Calculated properties

With PBE, we obtain for rhombohedral Li₂Si (#166) (-2% uniaxial strain along [0001]) a density of states within about 0.2 eV of the Fermi level of 0.192 states/eV per atom.
With r2SCAN, we obtain for trigonal Ta₃Re₇ (#156) a density of states within about 0.2 eV of the Fermi level of 0.842 states/eV per atom.
With LDA, we obtain for hcp Zn (P63/mmc) a density of states within about 0.2 eV of the Fermi level of 0.177 states/eV per atom and a mean Fermi velocity of 14.67 10⁵ m/s.
Calculations on Nb3Sn (P63/mmc) with PBE yield a density of states within about 0.2 eV of the Fermi level of 1.195 states/eV per atom.